DFT results

## Sr2VO(AsO4)2 (Cc)
r2SCAN+U results
enthalpy of formation: -2.42 eV per atom

## tetragonal Cs3MgCl5 (I4/mcm)
PBE results
volume: 37.4 Å^3/atom

## orthorhombic CuC4N3 (Ima2)
r2SCAN results
D_calc: 2.24 g/cm^3
energy above the lowest-energy combination of other phases: 432 meV atom⁻¹
atomisation energy per atom: 5.66 eV per atom

## hexagonal LiBaBi (P-62m)
r2SCAN results
theoretical smallest valence-to-conduction band separation at the same k-point: 0.92 eV

## tetragonal LuCo4Ge2 (P42/mnm)
r2SCAN results
enthalpy of formation: -0.29 eV per atom

## cubic Rb2FeAuF6 (Fm-3m)
r2SCAN+U results
D_calc: 5.34 g/cm^3
energy above the lowest-energy combination of other phases: 141 meV atom⁻¹

## rhombohedral Ca2NCl (R-3m)
r2SCAN results
volume: 18.9 Å^3/atom

## hexagonal NbAuZn (P63/mmc)
r2SCAN results
volume: 16.2 Å^3/atom